β-trisilicon tetranitride, defect pair of a carbon-for-silicon substitution and the nitrogen vacancy, charge 0, spin 1/2, on the N site with 3 Si at a mean 1.73 Å, about Cs symmetry, nucleus: N with 1 C at 1.46 Å and 2 Si at 1.76 to 1.78 Å, 1.46 Å from the atom with the most spin, mean of 2 alike; hybrid DFT (HSE06); isotropic hyperfine parameter A_iso of ¹⁴N -0.21 MHz; ¹⁴N dipolar HFCC A_dip (A∥ = A_iso + 2A_dip) 2.91 MHz; Voronoi spin population of the atom 0.053 electrons; p contribution to the site's PAW-sphere spin magnetisation 0.018 electrons
(0001) surface of ruthenium with all fcc hollow sites occupied by hydrogen atoms, reaction MoO2Cl2 → MoOCl2* + O*, 1.01 nm² cell; r2SCAN+rVV10; qB(reacting Ru, TS) from Bader charge analysis 0.37 e; qB(reacting Mo, TS) from Bader charge analysis 1.96 e; qB(reacting O, TS) from Bader charge analysis -0.85 e
diamond cubic elemental silicon, defect pair of boron on a lattice site and platinum on a lattice site, charge 0, spin 1/2, about C3v symmetry, nucleus: Si with 4 Si at 2.35 to 2.40 Å, 3.64 Å from the atom with the most spin, mean of 3 alike; r2SCAN on HSE06 geometries; Voronoi spin population of the atom 0.042 electrons
gas-phase dissociation Ru(acac)3⁻ → Ru(acac)2⁻ + acac, acac: acetylacetonato; ωB97M-V//ωB97X-D3(BJ) (remark: not checked against measurements); dissociation energy D_0 3.90 eV